DFT results

* the gas-phase dissociation SnMe3(CH2Ph)⁺ → SnMe2(CH2Ph)⁺ + CH3: ωB97M-V//ωB97X-D3(BJ) (remark: not checked against measurements) dissociation energy at 0 K 1.53 eV